Simulation summary

Formula & Space group & Case & Method & Remark & Result \\
\hline
Br-adsorbed GaAs(110) (θ = 11.8 Br/nm², initially adsorbate-free surface) & - & reaction Br(g) → Br(surface), A = 1.35 nm² per surface cell & rev-vdW-DF2//r2SCAN+rVV10 & r2SCAN+rVV10 missed its lab check on metals; a rebuilt layer, which a real surface needn't reach & avg. reaction energy, zero to current coverage -2.52 eV \\
2H-MoSe2 (P63/mmc) with W on 4.17% of the Mo sites (6.7×10²⁰ cm⁻³) & - & bulk layered crystal, periodic array of neutral dopants, at the undoped r2SCAN+rVV10 lattice, no spin-orbit coupling & LAK on r2SCAN+rVV10 geometries & not checked against measurements & VBM shift upon doping, with host-core alignment 0.002 eV; spectral weight retained by the valence band edge 100 %; W character at the top of the valence band 2.2 %; doping-induced conduction band edge shift (aligned at the host cores) 0.006 eV; band-unfolding weight of the CBM state 99 %; projection of the CBM state onto W 1.0 % \\
non-crystalline Ga-Zn oxide of metal composition Ga:Zn = 5:1 & - & O atom (bonded to 2 Ga and 1 Zn; 2.10 Å from the defect) at an O vacancy holding two H (charge +2; as one H on metal and a hydroxyl; the missing O was bonded to 2 Ga and 1 Zn; nearest metals Ga at 1.8 Å, Ga at 2.1 Å, Zn at 2.5 Å, Ga at 2.9 Å and Ga at 3.1 Å) & HSE06 on r2SCAN geometries & such values missed their lab check; a learned potential made the glass & ¹⁷O quadrupole coupling constant (C_Q) -4.85 MHz \\
bulk ZnTe (F-43m) in which 3.12% of the tellurium sites are occupied by chlorine (impurity density 5.6×10²⁰ cm⁻³) & - & periodically arranged neutral impurities, cell dimensions from r2SCAN+rVV10 for the undoped crystal, no spin-orbit interaction & TASK on r2SCAN geometries & not checked against measurements & EF relative to the CB edge (undoped host, equal number of excess electrons, jellium countercharge) 0.476 eV \\
Si dangling bond back-bonded to three C atoms near the interface of SiO2 on the polar faces of 4H-SiC (model 3) & - & 0.6 Å into the 4H-SiC from interface 1, the Si face, (0001), of 4H-SiC against SiO2, total charge 0, reaction: Si• + H2O → Si-OH + H & r2SCAN+rVV10 & one path at one site in one model; the released atom ends up bonded, not free; the top is that of the reactants' approach, before the bond breaks; not checked against measurements & barrier for the forward reaction 0.16 eV; back-reaction barrier, Eb,rev 2.55 eV \\
bare Ge(100) in the p(2×2) buckled-dimer reconstruction & - & surface Ge atom (bonded to 3 Ge, and to Al of the adsorbate; 0.3 Å below the adsorbate-free surface's top heavy atom) beside intact adsorbed AlCl3, θ = 0.78 nm⁻² & r2SCAN+rVV10 & - & shortest Ge–Ge bond 2.46 angstrom; longest Ge-Ge bond distance 2.49 angstrom; d(Ge–Al_ads) 2.49 angstrom \\
one W atom adsorbed on two Ru monolayers grown pseudomorphically on Rh(111) & - & - & transition-state theory on r2SCAN+rVV10 with PBEsol's prefactor & not checked against measurements; the slab's magnetism may be an artefact; the added element's arrangement is assumed & hop frequency per pathway in the easiest direction at 25 °C 13 s⁻¹; hop frequency per pathway in the easiest direction at 100 °C 2400 s⁻¹; hop frequency per pathway in the easiest direction at 250 °C 910000 s⁻¹; hop frequency per pathway in the easiest direction at 400 °C 2.5e+07 s⁻¹ \\
stepped (0001) surface of 4H-SiC (bilayer step height), all other surface sites capped by H & - & reaction SiH2Cl2(g) → SiHCl2* + H* (dissociative adsorption) at two neighbouring atoms of a step's edge (bare C and bare C), lateral cell area of 2.62 nm² & r2SCAN+rVV10 & the saddle covers only part of the step & ZPE shift of the forward reaction barrier, from the adsorbed state -0.09 eV; ΔZPE of the transition state relative to the separated reactants -0.09 eV \\
hydroxylated monoclinic HfO2(001), with 7.6 bridging OH per nm² & - & reaction O-H* + O-Zr(C5H5)(NMe2)2* → (O)2Zr(C5H5)(NMe2)* + HNMe2 (later ligand exchange; following O-H* + ZrCp(NMe2)3 → O-Zr(C5H5)(NMe2)2* + HNMe2; the grafted Zr is bonded to two O and one OH of the surface), lateral cell size 1.06 nm² & r2SCAN+rVV10 & not checked against measurements & reaction energy ΔE with the products at infinite separation 0.35 eV; reaction energy to the separated products, at the best site found 0.22 eV; energy of reaction to the adsorbed products, without desorption -1.06 eV; gaseous product desorption energy 1.41 eV \\
non-crystalline In-Zn oxide of metal composition In:Zn = 1:5 & - & O atom (bonded to 2 In and 2 Zn; 3.45 Å from the defect) at an O vacancy with one H 2.2 Å away (charge -1; as H on metal; the missing O was bonded to 4 Zn; the metals nearest to the vacant site are Zn at 1.6 Å, Zn at 1.6 Å, Zn at 1.9 Å, Zn at 2.3 Å and Zn at 3.4 Å) & LAK on r2SCAN geometries & such values missed their lab check; a learned potential made the glass; it may ionize in a larger cell; metals trap two of the electrons, and in HSE06 such forms are almost never as stable as charge +1 & ¹⁷O quadrupole coupling constant (C_Q) 1.99 MHz \\
third transition state in the aqueous cleavage of the Si-O bond of Si(CH3)(OH)2-OSiH3 (a cluster model of a low-k organosilicate) by HF & - & 4 further explicit waters, etchant at 1 mol/L, associative path; at this point: Si-O breaks & ωB97M-V/SMD//B3LYP-D4 & - & Wiberg bond index (WBI) for the Si-O bond to the departing group 0.17; intrinsic atomic orbital (IAO) charge on the Si center 1.86 e; IAO-derived partial atomic charge on the O being displaced -0.88 e \\
4-atom Ni cluster on TiN(111) capped by 1 ML F occupying the N sites of the following layer & - & - & r2SCAN+rVV10 & an idealized termination; this method missed its lab check; reactions weren't searched for, so a lower one may exist & relative energy of the surface-bond-cleaving geometry versus the lowest-lying intact geometry -1.98 eV \\
6-atom Cu cluster on the bare, p(2×2)-reconstructed Si(100) surface with buckled dimers & - & lowest-energy structure found, unreacted with the surface & PBEsol & the same calculation in r2SCAN+rVV10 missed its lab check; may include a change of the surface itself; an atom lies within the surface; includes the cost of raising sunken adatoms to the surface; the intact adatom is only metastable; a cluster fell apart in this method & energy gain per atom on clustering of isolated adatoms (positive if clustering is favorable) -0.07 eV \\
NiSi(111) slab with one Rh atom substituted at the Si site 2.5 Å below its Ni/Si-terminated surface & - & axis convention b < a < c & rev-vdW-DF2 & - & height of Rh relative to the top atomic plane of the clean surface -2.17 angstrom; displacement Δr of Rh from its nominal lattice site 0.33 angstrom; distance from the rhodium atom to its nearest nickel neighbor 2.53 angstrom; distance from the rhodium atom to its nearest silicon neighbor 2.54 angstrom; Rh Bader charge -0.48 e; maximum host-atom displacement 0.82 angstrom \\
the aqueous oxidation of the Si-Ge bond of SiH2(OH)-GeH3 (a cluster model of SiGe) by H2SO5 & - & 3 further explicit waters, etchant at 1 mol/L, its parts already together, multistep oxidation & B3LYP-D4/C-PCM & this method missed its lab check; a lower path may exist; ωB97M-V's barriers for Ge and SiGe are far above those from measured etch rates & increase in Gibbs energy at 25 °C across the pair of points setting the barrier in ωB97M-V 72.9 kJ/mol \\
F⁻-mediated splitting of In(OH)2(H2O)-NHIn(OH)2(H2O) (InN model cluster) at its In–N bond under aqueous conditions & - & pathway with the entering group first bound to the metal, at 1 M etchant with 3 more explicit waters & ωB97M-V/SMD//B3LYP-D4 & this method missed its lab check; the metal has fewer neighbors than in many solids, so may react far more easily than its film; the metal may hold too few waters; ωB97M-V's barriers on metals are below measured ones; forms with a further bridge, which can be much lower, were left out & maximum Gibbs energy rise from the reactants or any minimum to a later transition state at 25 °C 61.7 kJ/mol; log10 of the reaction rate per bond in 1/s from the Eyring equation at 25 °C with 1 M etchant 2.0 \\
β-Ga2O3 & C2/m & Ca on Ga's site next to Li on Ga's site, charge 0, spin 1/2, on the Ga site with 4 O at a mean 1.84 Å and the Ga site with 6 O at a mean 2.00 Å, about C1 symmetry, nucleus: O with 3 Ga at 1.84 to 1.94 Å, 2.57 Å from the atom with the most spin & PBEsol on HSE06 geometries & - & isotropic ¹⁷O hyperfine constant A_iso -4.93 MHz; anisotropic ¹⁷O hyperfine coupling constant b (A∥ = a + 2b) -3.33 MHz; ¹⁷O CQ 6.91 MHz; local spin population from Voronoi analysis 0.019 electrons \\
non-crystalline Ga-Zn oxide of metal composition Ga:Zn = 1:5 & - & O atom (bonded to 4 Zn; 3.17 Å from the defect) at an O vacancy holding one H (charge -1; as H on metal; the missing O was bonded to 1 Ga and 3 Zn; nearest metals Ga at 1.6 Å, Zn at 1.7 Å, Zn at 2.1 Å, Zn at 2.2 Å and Zn at 3.0 Å) & r2SCAN & such values missed their lab check; a learned potential made the glass; it may ionize in a larger cell; metals trap two of the electrons, and in HSE06 such forms are almost never as stable as charge +1 & ¹⁷O quadrupole coupling constant (C_Q) -1.94 MHz; asymmetry parameter of the nuclear quadrupole interaction 0.60 \\
a-InGaZnO4 (low density, 5.53 g/cc) & - & metal atom (of those within 4 Å) whose 1s level changes most at an O vacancy (charge +2) & HSE06 ΔSCF on r2SCAN geometries & not checked against measurements; a learned potential made the glass; some sites include a lasting rearrangement of the glass & Zn 2p ΔBE spread (1σ over the 9 selected sites that are Zn) 0.42 eV \\
polar orthorhombic (Pca21) HfO2 with Ti on 12.5% of the cation sites & - & clamped to the polar phase's (111) plane at -2% biaxial strain, in its own lowest orientation, one quasi-random Hf28Ti4O64 cell & r2SCAN & not checked against measurements & shortest lattice parameter of the pseudocubic cell 4.954 angstrom; middle pseudocubic lattice parameter 4.999 angstrom; longest pseudocubic lattice parameter 5.181 angstrom \\
non-crystalline WO3 & - & reaction W-O + NH3 → W-NH2 + H-O of one molecule with one W-O bond, single 1.94 Å bond picked for low TS energy, attacked W 5-fold coordinated by O, leaving O 2-fold coordinated by W, bond angle at that O 105° & r2SCAN+rVV10 & this method missed its lab check on reaction energies; a learned potential made the glass; other bonds change too; its cells are open ones, with large voids; the search is unsure in glasses with a metal; counted from a lower form of the glass & energy of reaction from the separated gas molecule and glass, negative when energetically favored -0.75 eV \\
a single Au adatom at a close-packed step of Ir(100) & - & - & transition-state theory on RPBE with r2SCAN+rVV10's prefactor & the same calculation in r2SCAN+rVV10 missed its lab check on barriers & periphery-diffusion hopping rate per path along the foot of the step at 25 °C 1.1e+07 s⁻¹; periphery-diffusion hopping rate per path along the foot of the step at 100 °C 1.3e+08 s⁻¹; periphery-diffusion hopping rate per path along the foot of the step at 250 °C 2.3e+09 s⁻¹; periphery-diffusion hopping rate per path along the foot of the step at 400 °C 1.1e+10 s⁻¹ \\
cleavage of SiH3CH3* into SiH2CH3* + H* on a δ-Ni2Si(100) slab (cell axes b < a < c) terminated by Ni and pre-covered by 5.7 Cl per nm² & - & lateral cell area: 1.05 nm² & harmonic transition-state theory on RPBE//rev-vdW-DF2 & the layer rearranges into a higher form than its reference, and a lower one may exist; the saddle is mainly another motion than the bond's breaking & log10 of the reverse rate coefficient in s⁻¹ per surface site at 300 °C, for unit coverages of the reacting species 8.2 \\
non-crystalline In-Zn oxide of metal composition In:Zn = 1:1 & - & O atom (of a hydroxyl; neighbours Zn at 1.90 Å (which has 4 O), Zn at 2.03 Å (4 O), In at 2.35 Å (5 O); H at 1.002 Å; 1.0 Å from the defect) at interstitial H (charge +1; as a hydroxyl; nearest metals Zn at 2.5 Å, Zn at 2.5 Å, In at 2.7 Å, In at 3.0 Å and In at 3.0 Å) & r2SCAN & not checked against measurements; a learned potential made the glass; without the cell's charged background, about 0.2 eV higher per unit of positive charge; with the core hole its sign may differ & initial-state contribution to the O 1s binding energy shift from the average over O atoms in the defect-free film 1.03 eV; initial-state ΔBE(O 1s) vs. the same atom without the defect 1.67 eV \\
monoclinic O2Zr & P21/c & F atom occupying an O lattice site next to a F atom occupying an O lattice site (F_O–F_O), charge +1, spin 1/2, on the O site with 3 Zr at a mean 2.09 Å and the O site with 3 Zr at a mean 2.09 Å, about C1 symmetry, nucleus: Zr with 5 O at 2.11 to 2.20 Å and 2 F at 2.21 Å, with the most spin & r2SCAN on HSE06 geometries & not checked against measurements & ⁹¹Zr quadrupole coupling constant CQ -35.3 MHz \\
Al(N(CH3)2)2F → Al(N(CH3)2)F + N(CH3)2 (all species adsorbed, Ni2Al3(10-11), Al termination) & - & - & harmonic transition-state theory on r2SCAN+rVV10//rev-vdW-DF2 & the same calculation in rev-vdW-DF2 missed its lab check on barriers & log10 of the forward rate constant in s⁻¹ at 200 °C 4.4; log10 of the forward rate constant in s⁻¹ at 300 °C 6.0; log10 of the forward rate constant in s⁻¹ at 400 °C 7.1; log10 of the reverse rate coefficient in s⁻¹ per surface site at 300 °C, for unit coverages of the reacting species 7.4; log10 of the fraction of gas-phase collisions with the surface that lead to reaction at 300 °C 0.0 \\
Sb substituting for Si at the coincidence interface of tetragonal MoSi2(110) with Ti(0001) & - & one solute atom per 0.71 nm², matched at 4:9 surface cells, rotated by 0.1°, Ti strained by 2.8% and 2.5% & r2SCAN & not checked against measurements; an idealized interface, with no sites tried inside the Ti; a lower structure may exist; a lower, rearranged form isn't counted; the conductor would break within itself first & surface segregation energy of the solute from a substitutional site in bulk MoSi2 to the Ti fracture surface, negative when segregation is favorable -2.87 eV \\
non-crystalline Ga-Zn oxide of metal composition Ga:Zn = 1:1 & - & Ga atom (bonded to 4 O at 1.80 to 1.88 Å) (the higher in coupling of 2 such), defect-free, melt-quenched sample 6 & HSE06 on r2SCAN geometries & such values missed their lab check; a learned potential made the glass; the sign means little, as η is near 1 & ⁷¹Ga quadrupole coupling constant (C_Q) -11.4 MHz \\
SiBr2Cl2 adsorbate on the Si-terminated (021) surface of ZrSi2 (axis setting c < a < b) & - & - & detailed balance with unit sticking on rev-vdW-DF2 & this method missed its lab check on binding energies & desorption rate constant at 200 °C, log10(k/s⁻¹) 12.7; desorption rate constant at 300 °C, log10(k/s⁻¹) 13.4; desorption rate constant at 400 °C, log10(k/s⁻¹) 13.8 \\
monoclinic HfO2(010) slab contacted on both sides by TiN(001) & - & Ti atom (bonded to 4 N at 2.02 to 2.10 Å and 1 O at 2.35 Å; 2.2 Å from the defect's centre; in the electrode's outer plane) at an N vacancy (in the electrode's outer plane) in a stack & LAK ΔSCF on r2SCAN geometries & atoms' shifts narrowly missed their lab check; one small model of the interface; the stack has a lower, rebuilt form & Ti 2p3/2 core-electron binding energy (CEBE) from the Fermi level, with one-line calibration to experiment 454.62 eV; Ti 2p binding energy shift with respect to the average peak position within the electrode without the defect -0.34 eV \\
non-crystalline TiO2 & - & reaction Ti-O + HBr → Ti-Br + H-O of one molecule with one Ti-O bond, at a single typical bond 1.77 Å long, where the attacked titanium has 6 Ti–O bonds and the leaving oxygen has 2 O–Ti bonds 155° apart, ahead of the molecule's arrival & r2SCAN+rVV10 & a learned potential made the glass & Bader charge on Ti at the site of attack 2.29 e; partial charge (Bader) on the leaving O -1.10 e \\
an extra Co atom in amorphous As2Se3 & - & mean over cells' lowest sites & HSE06 on r2SCAN geometries & not checked against measurements; a learned potential made the glass; the guest binds to a flaw of the glass in some cells; charge or spin leaves the guest in some cells; an electronic state is unsure; this method may prefer other sites; inside a band & ε(3+/2+) − Ev -0.17 eV \\